Crystal; Space group; Method; Result
Sn₄Na₉; P6₃/mmc; r2SCAN; "L* 69; CIELAB red-green coordinate a* 1; CIELAB b* -15; metric chroma C*_ab 15"
Y₆Ge₃TeSe₂; C2/m; r²SCAN+rVV10; "bare Drude plasma energy 1.94 eV; lowest principal unscreened plasma frequency 1.77 eV; lowest plasmon energy ħω_pl 15.53 eV; percentage of solar radiation absorbed by an opaque slab 61 %; VLT (10 nm film) 42 %; width of the energy range where the principal components of Re ε differ in sign 0.00 eV"
Pa₈MgS₁₇; C2/m; r2SCAN; volume per atom 22.7 Å^3/atom
HfY₄P₅; I4/mmm; r2SCAN; "ε_1 at 633 nm 9.0; imaginary part of the relative permittivity at 633 nm 9.9"
orthorhombic BaF₂; -; r2SCAN; CBM effective mass 0.78 m_0
Al₂MoV₅; I4/mmm; r2SCAN; "PDOS(E_F) of vanadium 3d orbitals per eV per atom of V 0.70; PDOS(E_F) of molybdenum 4d orbitals per eV per atom of Mo 0.19; PDOS(E_F) of aluminum 3p orbitals per eV per atom of Al 0.067"
NpF₄; C2/c; r²SCAN shifted to the HSE06 gap; "static refractive index n(0) 1.62; high-frequency dielectric constant 2.61; index of refraction n for 589 nm light 1.64; birefringence Δn at long wavelengths 0.048; optical anisotropy Δn (589 nm) 0.050; Abbe value 39"
LuSeCl; Pmmn; r²SCAN+rVV10; "m_h* (DOS) 1.4 m_0; effective DOS N_v (T = 300 K) 4.1e+19 per cm³; ΔE(VB1–VB2) 0.30 eV"
YBaSi₄; Pbam; r2SCAN; "elastic constant C44 51.3 GPa; elastic constant C55 48.8 GPa; elastic constant C66 24.2 GPa"
Na3Ni3IO8; R-3m; r²SCAN+U; CBM effective mass 0.65 m_0
Ba5Mn5O14; Ama2; r²SCAN+U; "first-neighbor distance r(Mn–O) 1.85 Å; first-neighbor distance r(Ba–O) 2.72 Å"
Zn₅Mg₁₂Ca; Immm; r2SCAN; "plasma energy ħω_p 4.86 eV; root mean square (RMS) electron velocity on the Fermi surface 6.93 ×10⁵ m/s; ρ·λ 15.9 ×10⁻¹⁶ Ω m²; ħω_p,min 4.78 eV; maximum plasma frequency 4.94 eV; product of bulk resistivity and mean free path (ρ_0λ) along the optimal axis 15.9 ×10⁻¹⁶ Ω m²"
Nb₂CoCa₃O₉; P2₁/c; r²SCAN+U; "electron effective mass at 2° from the a axis 2.5 m_0; conduction-band effective mass along b 3.1 m_0; effective electron mass at 2° to the ab-plane normal 6.6 m_0"
Sn₂IrTi₈; Immm; r2SCAN; N(E_F) 0.82 per eV per atom
Ag5BiTe6; C2/m; r²SCAN+rVV10; "per-atom electron population of the occupied Ag(4d) states 9.8; occupied Ag 4d band centre relative to E_F -4.43 eV; per-atom electron population of the occupied Bi(6s) states 1.9; occupied Bi 6s band centre relative to E_F -10.95 eV; per-atom electron population of the occupied Bi(6p) states 2.7; per-atom electron population of the occupied Te(5s) states 1.9"
Ga₁₂Au₇Ba₂; P3̄; r2SCAN; "PDOS(E_F) of barium 5d orbitals per eV per atom of Ba 0.38; PDOS(E_F) of gold 5d orbitals per eV per atom of Au 0.095; PDOS(E_F) of gallium 4s orbitals per eV per atom of Ga 0.094; PDOS(E_F) of gallium 4p orbitals per eV per atom of Ga 0.38"